Rb2AgAsCl6 in Fm-3m by an optimally tuned hybrid (PBE-based, with a spin-orbit correction) => calculated excess of the least direct gap over the band gap, by the optimally tuned hybrid 1.25 eV
Li$_{4}$HgP$_{2}$ in R$\bar{3}$m by an optimally tuned hybrid (PBE-based, with a spin-orbit correction) => calculated excess of the least direct gap over the band gap, by the optimally tuned hybrid 1.13 eV
HfS3 in P21/m by an optimally tuned hybrid (PBE-based, with a spin-orbit correction) => calculated excess of the least direct gap over the band gap, by the optimally tuned hybrid 0.04 eV
CTGS (Ca$_{3}$Ga$_{3}$TaSi$_{2}$O$_{14}$) by an optimally tuned hybrid (PBE-based, with a spin-orbit correction) => calculated excess of the least direct gap over the band gap, by the optimally tuned hybrid 0.10 eV